{"compound": "Cs₂RbCrF₆", "space_group": "Fm3̄m", "method": "HSE06 hybrid DFT", "largest atomic spin magnetic moment [Bohr magnetons]": 2.588}
{"compound": "ScAg₂GaS₄", "space_group": "I4̄", "system": "substitutional Hg impurity at the Ga site (Hg_{Ga}), 1 out of 5", "method": "r2SCAN meta-GGA", "a [Å]": 5.761, "c-axis length [Å]": 11.15, "⟨d_NN⟩ (dopant site, 4-fold coordination) [Å]": 2.546, "relative change in mean atomic volume [%]": 1.246}
{"compound": "NbPt₃Al₂", "space_group": "P4/mmm", "system": "(101) slab, 10.9 Å thick layer", "method": "DFT-LDA", "N(E) within ~0.2 eV of E_F [states/eV per atom]": 0.459}
{"compound": "VMn₅Ga₄", "space_group": "P4/mmm", "system": "(110) slab, 4.0 Å thick layer", "method": "PBEsol+DMFT", "theoretical E_gap [eV]": 0.00}
{"compound": "Cd₄HgS₃Se₂", "space_group": "Imm2", "system": "(100) slab, 8.4 Å thick layer", "method": "HSEsol", "theoretical E_gap [eV]": 2.14}
{"compound": "Pd₅Au₂Te", "space_group": "I4/mmm", "system": "(100) slab, 6.1 Å thick layer", "method": "r2SCAN meta-GGA", "average distance from each atom to its closest neighbor [Å]": 2.732, "distance between the top and bottom atomic planes of the slab [Å]": 4.255, "shortest nearest-neighbor distance [Å]": 2.673}
{"compound": "PbCdSn₂SeS₃", "space_group": "Cm", "method": "DFT-LDA", "cell volume per atom [Å³ per atom]": 23.6}
{"compound": "CdNiF4", "space_group": "Cmmm", "system": "(100) surface, 10.4 Å film", "method": "PBEsol+U", "largest atomic spin magnetic moment [Bohr magnetons]": 1.864}
{"compound": "Zr₃MoVRuSi₃", "space_group": "Pm", "method": "DFT (PBEsol)", "cell volume per atom [Å³ per atom]": 16.0}
{"compound": "Mg₃Sc₃Rh₂", "space_group": "P6̄2m", "system": "neutral Sc-on-Mg antisite defect (Sc_{Mg}), pure-element reservoirs, 24-atom supercell", "method": "HSE06 hybrid DFT", "remark": "doubtful: it includes the strain energy of another functional's geometry", "ΔE_f [eV]": 0.33}
{"compound": "Ba₂TaN₃", "space_group": "C2/c", "system": "(001) slab, 6.6 Å thick layer", "method": "r2SCAN meta-GGA", "E_vac − E_CBM [eV]": 1.39}
{"compound": "Mn₄CuAl₅", "space_group": "P4/mmm", "system": "neutral Al-on-Mn antisite defect (Al_{Mn}) (site 2 of 2), 40-atom host supercell", "method": "r2SCAN+rVV10", "N(E) within ~0.4 eV of E_F [states/eV per atom]": 0.442, "spin polarization around the Fermi energy [%]": -23.98, "M_tot per cell [Bohr magnetons]": 40.52, "largest atomic spin magnetic moment [Bohr magnetons]": 3.058}
{"compound": "FrPbCO3F", "space_group": "P-6m2", "system": "(11-20) surface, 8.1 Å film", "method": "HSE06 hybrid DFT", "ionization potential [eV]": 6.26}
{"compound": "Ti₂Pt₃Ni₃", "space_group": "Pmmm", "method": "r2SCAN meta-GGA", "a [Å]": 3.712, "lattice parameter b [Å]": 3.795, "c-axis length [Å]": 7.553}
{"compound": "La₄AsN₃", "space_group": "Pm3̄m", "method": "DFT (PBEsol)", "polycrystalline shear modulus in the Voigt-Reuss-Hill approximation [GPa]": 59.12, "Young's modulus (Voigt–Reuss–Hill average) [GPa]": 148.4, "frequency of the highest optical mode at Γ in the computed cell [1/cm]": 253.0, "ν_H": 0.255, "v_L (polycrystal) [km/s]": 5.206, "S-wave velocity of the polycrystalline material [km/s]": 2.984}
{"compound": "Ba2AuCu", "system": "(11-20) film, about 9 Å thick, with Hg for the outermost Au", "method": "r2SCAN meta-GGA", "work function Φ [eV]": 2.61}